Simulation summary

two-layer pseudowollastonite (CaSiO3) [C2/c, #15], under biaxial strain of +1% in the (001) plane | optB86b-vdW | calculated electronic band gap 4.81 eV
TiNb3S8 [R3m] | r2SCAN+D3(BJ) | density ρ 4.135 g cm⁻³ | mean nearest-neighbour (NN) spacing 2.461 Å | a 6.683 Å | c lattice constant 18.16 Å | Ti-site bond length averaged over the 6 nearest neighbours 2.452 Å
tetragonal Pb3Sn2SeTe4 [I4mm, #107], 6 GPa | r²SCAN (remark: without LO-TO splitting) | maximum zone-center phonon frequency (no LO-TO splitting) 137 1/cm
trigonal TiPt2Se6 [P-3m1, #164], 6 GPa | r²SCAN | D(E) averaged from about 0.2 eV below to about 0.2 eV above EF 0.241 states/eV per atom
monoclinic Y2TaNbSe8 [C2, #5] | PET-OMAD-S (machine-learned potential) | lowest q = 0 optical phonon frequency ν_opt (minus sign if imaginary) 48.29 1/cm
tetragonal TiAuGa2 [P4/mmm, #123] | PBEsol | D(E) averaged from about 0.4 eV below to about 0.4 eV above EF 0.474 states/eV per atom | frequency of the highest optical mode at Γ in the computed cell 254.3 1/cm
cubic BaSe [Fm-3m, #225], constrained to the PbSe lattice | PBEsol | calculated electronic band gap 1.33 eV; vs experimental value: unstrained BaSe (phase not stated): band gap 3.42 eV (2 K, indirect, X-Γ)
HgHfN2 [R-3m] | SOGGA | CBM effective mass 0.38 m_e
monoclinic LuScNb2O8 [Cm, #8] | r2SCAN+D3(BJ)-ATM | mean atomic volume 14.2 Å3/atom
rhombohedral Ti2SiN [R3m, #160] | rSCAN | ΔEf -1.32 eV per atom
triclinic TlGa3Te4S4 [P1, #1] | HSE12+SOC | calculated electronic band gap 0.91 eV
paraelectric BaAl2O4, [1-100] axis strained uniaxially by +1.5% | PET-MAD-S 1.6+D3(BJ) (machine-learned potential) (remark: without LO-TO splitting) | maximum zone-center phonon frequency (no LO-TO splitting) 972 1/cm
monoclinic LaIn2BiTe2S2 [P2/m, #10] | PET-OMat-S (machine-learned potential) | mean atomic volume 33.0 Å3/atom
orthorhombic FeCo [Amm2, #38] | r²SCAN (remark: doubtful: it relaxed to a cell whose proportions differ from the given one's by over 8%) | net spin moment 2.30 μB/atom; vs experimental value: FeCo (CuZn type, Pm-3m): saturation moment per atom 2.35 μB (0 K, ordered state)
monoclinic CaCu2Sn2 [C2/m, #12], [001] axis strained uniaxially by -1.5% | HSE06 | calculated electronic band gap 0.00 eV
monoclinic MgPbCdSnTe4 [P2/m, #10] | SevenNet-0 (machine-learned potential) | ΔEf -0.47 eV per atom